Formula  System  Theory  Remark  Maximum possible log10 k∞ at 200 °C, k∞ in s⁻¹  Maximum possible log10 k∞ at 300 °C, k∞ in s⁻¹  Maximum possible log10 k∞ at 400 °C, k∞ in s⁻¹
the gas-phase reaction [Cu(OMe)]2 → 2 Cu(OMe)  -  a collision-limit estimate on r2SCAN-D4//PBE0-D3(BJ)  not checked against measurements  -6.7  -2.5  0.6
gas-phase reaction GeH2(NH2Me) → GeH2 + MeNH2  -  a collision-limit estimate on ωB97M(2)//PBE0-D3(BJ)  not checked against measurements  5.0  7.1  8.6
the gas-phase reaction WCl3(NMe2)3 → WCl2(NMe2)3 + Cl  -  a collision-limit estimate on r2SCAN-D4//PBE0-D3(BJ)  not checked against measurements; the functionals disagree widely  -16.4  -10.5  -6.4
gas-phase reaction SnF4(NH2Me) → SnF4 + MeNH2  -  a collision-limit estimate on r2SCAN-D4//PBE0-D3(BJ)  not checked against measurements  2.8  5.4  7.2
the gas-phase reaction ZnH(iBu) → ZnH + iBu  -  a collision-limit estimate on r2SCAN-D4//PBE0-D3(BJ)  not checked against measurements  -11.0  -5.9  -2.2
gas-phase reaction NbEt5 → NbEt4 + Et  -  a collision-limit estimate on CCSD(T)//PBE0-D3(BJ)  not checked against measurements  0.7  4.3  6.8
gas-phase reaction Ru(acac)2(cod) → Ru(acac)2 + cod  acac: acetylacetonato, cod: 1,5-cyclooctadiene  a collision-limit estimate on r2SCAN-D4//PBE0-D3(BJ)  not checked against measurements  -3.9  0.6  3.7
gas-phase reaction CoCl2(OMe2) → CoCl2 + Me2O  -  a collision-limit estimate on CCSD(T)//PBE0-D3(BJ)  not checked against measurements  6.8  8.5  9.7
gas-phase reaction AsMe2(SiMe3) → AsMe2 + SiMe3  -  a collision-limit estimate on r2SCAN-D4//PBE0-D3(BJ)  not checked against measurements  -9.3  -4.4  -0.9
the gas-phase reaction Mo(OtBu)6 → Mo(OtBu)5 + OtBu  -  a collision-limit estimate on ωB97M(2)//PBE0-D3(BJ)  not checked against measurements  -1.9  2.1  4.9
gas-phase reaction MoOI4 → MoOI3 + I  -  a collision-limit estimate on r2SCAN-D4//PBE0-D3(BJ)  not checked against measurements  7.3  9.0  10.2
gas-phase reaction SnMe3F → SnMe3 + F  -  a collision-limit estimate on CCSD(T)//PBE0-D3(BJ)  not checked against measurements  -40.1  -30.1  -23.1
gas-phase reaction [Y(NH2)3]2 → 2 Y(NH2)3  -  a collision-limit estimate on CCSD(T)//PBE0-D3(BJ)  not checked against measurements  -12.0  -6.4  -2.5
gas-phase reaction Zr(GeH3)(NMe2)3 → Zr(NMe2)3 + GeH3  -  a collision-limit estimate on PBE0-D3(BJ)  not checked against measurements  -12.1  -6.8  -3.0
gas-phase reaction Se(NHMe)2 → Se(NHMe) + NHMe  -  a collision-limit estimate on ωB97M(2)//PBE0-D3(BJ)  not checked against measurements  -4.2  -0.1  2.8
gas-phase reaction La(OEt)3 → La(OEt)2 + OEt  -  a collision-limit estimate on ωB97M(2)//PBE0-D3(BJ)  not checked against measurements  -29.9  -21.4  -15.3
gas-phase reaction Ir(hfac)3 → Ir(hfac)2 + hfac  hfac: hexafluoroacetylacetonato  a collision-limit estimate on PBE0-D3(BJ)  not checked against measurements  -14.0  -7.6  -3.2
gas-phase reaction GeCl3Br → GeCl3 + Br  -  a collision-limit estimate on r2SCAN-D4//PBE0-D3(BJ)  not checked against measurements  -16.1  -10.4  -6.3
gas-phase reaction ZrMe(OMe)3 → ZrMe(OMe)2 + OMe  -  a collision-limit estimate on CCSD(T)//PBE0-D3(BJ)  not checked against measurements  -35.6  -25.9  -19.2
gas-phase reaction Rh(EtCp)(cod) → Rh(cod) + EtCp  cod: 1,5-cyclooctadiene  a collision-limit estimate on ωB97M(2)//PBE0-D3(BJ)  not checked against measurements; far from the other functionals  -26.7  -18.3  -12.4
gas-phase reaction BH2(OH) → BH2 + OH  -  a collision-limit estimate on ωB97M-V//PBE0-D3(BJ)  not checked against measurements  -52.5  -40.2  -31.6
gas-phase reaction Fe(Me-amd)3 → Fe(Me-amd)2 + Me-amd  Me-amd: N,N'-dimethylacetamidinato  a collision-limit estimate on ωB97M-V//PBE0-D3(BJ)  not checked against measurements; a ground state's spin is unsure  0.5  3.9  6.3
gas-phase reaction AlI3 → AlI2 + I  -  a collision-limit estimate on ωB97M-V//PBE0-D3(BJ)  not checked against measurements  -17.6  -11.6  -7.3
gas-phase reaction GaEt3(NH3) → GaEt3 + NH3  -  a collision-limit estimate on r2SCAN-D4//PBE0-D3(BJ)  not checked against measurements  9.4  10.7  11.6